Calculated properties

Crystal & System & Functional & Remark & Result \\
\hline
P-3m1 PtSe2(0001) on R-3m Bi2Se3(0001) & - & r²SCAN+rVV10 & this method failed a lab check: work of separation & work per unit area to separate the interface into two free surfaces 0.26 J/m2 \\
orthorhombic antimony trisulfide (100)/orthorhombic perovskite yttrium scandate (001) junction & - & r²SCAN+rVV10 & - & work per unit area to separate the interface into two free surfaces 0.69 J/m2; minimum distance across the interface d$_{min}$ 2.12 Å; interface dipole barrier 0.44 eV \\
rhombohedral antimony triiodide (01$\bar{1}$2)/tetragonal lead titanate (100) junction & - & r²SCAN+rVV10 & - & work per unit area to separate the interface into two free surfaces 0.30 J/m2; minimum distance across the interface d$_{min}$ 2.89 Å; interface dipole barrier -0.16 eV \\
Mo_Ni substitutional defect at the NiSi$_{0.5}$Ge$_{0.5}$(10$\bar{1}$)/Si$_{0.5}$Ge$_{0.5}$(111) heterointerface & 1.88×10¹⁴ cm⁻² & HSE & an idealized interface; the same calculation in r2SCAN failed its lab check & solute energy relative to the main interface site (substituted for Ni, second atomic layer on the NiSi$_{0.5}$Ge$_{0.5}$ side) -0.01 eV; energy at the Ni site in bulk NiSi$_{0.5}$Ge$_{0.5}$ relative to the main interface site 0.93 eV \\
potassium bromide (110) (rock salt type)/tantalum (110) interface & - & r²SCAN+rVV10 & - & interlayer distance at the interface 2.64 Å \\
bilayer with platinum diselenide on top of zirconium nitride iodide & - & r²SCAN+rVV10 with HSE06 band edges & - & conduction band lineup (PtSe$_{2}$ measured from ZrNI) 0.168 eV \\
β-(Al0.375Ga0.625)2O3/β-Al0.75In0.25GaO3 interface on a (010) β-(Al0.375Ga0.625)2O3 substrate & - & a dielectric-dependent hybrid + SOC & - & conduction band lineup (β-Al0.75In0.25GaO3 measured from β-(Al0.375Ga0.625)2O3) -0.293 eV; calculated bandgap of β-(Al0.375Ga0.625)2O3 5.973 eV; calculated bandgap of β-Al$_{0.75}$In$_{0.25}$GaO$_{3}$ 5.644 eV \\
Nb$_{6}$C$_{5}$ on a SiGe (110) substrate & - & r²SCAN with HSE06 band edges & this method failed its lab check & n-type SBH 0.62 eV; p-type SBH 0.41 eV \\